{"formula": "tetragonal ordered Mg0.5Zn0.5O", "sg": "P-4m2", "observed": "Mg0.5Zn0.5O (alloy): band gap = 4.5 eV (film, metastable solid solution)", "xc": "HSE", "computed widest gap near the Fermi level [eV]": 3.565, "computed gap between filled and empty levels [eV]": 3.565}
{"formula": "rhombohedral ScAlO3", "sg": "R3c", "case": "neutral missing scandium atom (VSc), 40-atom cell, from the pure elements", "xc": "DFT-LDA", "remark": "doubtful: it includes the strain energy of another functional's geometry", "formation energy [eV]": 13.70}